| Compound | Case | Functional | Remark | Result |
|---|---|---|---|---|
| hydroxylated (101) face of α-cristobalite SiO2 with 4.9 OH nm⁻² present as single silanols | band of the Si-O stretch of OH bonded to Si (mixed with the motion of the slab's own bonds; 2 modes per cell) at the reacting site after the step O-H* + HfBr4 → O-HfBr3* + HBr, 1.6 nm² cell | DFT-PBEsol | the product may have lower forms | average bond length for the stretching mode 1.636 Å |
| (110)-oriented silicon with hydrogen surface termination outside the reaction site | band of the symmetric B-H stretch of BH2 bonded to Si (one mode per cell) at the reacting site after the step BH3(g) → BH2* + H* (at two bonded surface atoms (bare Si and bare Si)), 1.3 nm² cell | r2SCAN+rVV10 | the product may have lower forms | average bond length for the stretching mode 1.194 Å; Cartesian harmonic force constant k coupling the two atoms along their bond 22.1 eV/Å² |
| β-Si3N4(0001) (NH2: 6.0 nm⁻², NH: 6.0 nm⁻²) | band of the N-C stretch of CH3 bonded to N (mixed with the C-C stretch of CH3 bonded to C; the 2nd highest in wavenumber of 3 such; one mode per cell) at the reacting site after the step N-H* + Hf(NEtMe)4 → N-Hf(NEtMe)3* + HNEtMe, 1.5 nm² cell | DFT-PBEsol | the product may have lower forms | average bond length for the stretching mode 1.447 Å |